Formula; Space group; Functional; λep (r2SCAN, with any SOC correction)
Cu4PdTb; F-43m; linear response in r2SCAN; 0.37
Co3NiSi8; Pm-3m; linear response in r2SCAN; 0.30
Pd3Zn4; Immm; linear response in r2SCAN; 0.25
D022-Ga3Ti; -; linear response in r2SCAN; 0.23